Calculated properties

According to DFT (r2SCAN), Al$_4$Ru$_5$Nb (P4/mmm) (P = 3 GPa) has a volume of 13.7 Å³ per atom.